DFT results

According to RPBE ΔSCF on r2SCAN+rVV10 geometries, a surface N atom (bonded to 4 Ta, and to Ga of the adsorbate; 0.2 Å above the adsorbate-free surface's top heavy atom) beside intact adsorbed GaEt3 on clean, distorted cubic TaN(100) surface (adsorption density 0.65 nm⁻²) (remark: its lab check passed, but had no case like this; the thin slab distorts; the surface is metastable, as it has a lower form; the slab is probably too thin, so it may be 0.4 eV off) has a N 1s core-level binding energy (CLBE, Fermi-level reference, aligned to one measured peak) of 397.82 eV and an E$_{B}$(N 1s) − E$_{B}$(substrate N 1s) of -0.63 eV.
According to HSE06 ΔSCF on r2SCAN+rVV10 geometries, an N atom (in NH2; bonded to 2 H, and to Ge of the surface) of the adsorbed product of the step NH3 → NH2* + H* (NH3 dissociates at a bond to H) on unpassivated germanium (100) in the p(2×2) tilted-dimer structure (adsorption density 0.78 nm⁻²) (remark: the product may have lower forms) has a binding energy E$_{b}$ of the nitrogen 1s level with respect to the vacuum level of the surface without adsorbates (calibrated to one measured line) of 402.53 eV.
According to r2SCAN ΔSCF on r2SCAN+rVV10 geometries, an N atom (bonded to H, N and C) of intact adsorbed benzotriazole on bare CoSi2(111), ending in a Si-Co-Si trilayer (coverage 0.91 per nm²) (remark: its lab check passed, but had no case like this) has a N 1s core-level binding energy (CLBE, Fermi-level reference, aligned to one measured peak) of 401.20 eV.
At the PBEsol ΔSCF on r2SCAN+rVV10 geometries level, an N atom (bonded to 2 C and Hf, and to Si of the surface; one of 2 alike) of intact adsorbed Hf(NEtMe)4 on clean NiSi(010) surface (indexed in Pnma with b as the shortest axis) (adsorption density 0.44 nm⁻²) (remark: its lab check passed, but had no case like this; the thin slab distorts; the surface is metastable, as it has a lower form) shows a N 1s core-level binding energy (CLBE, Fermi-level reference, aligned to one measured peak) of 399.54 eV.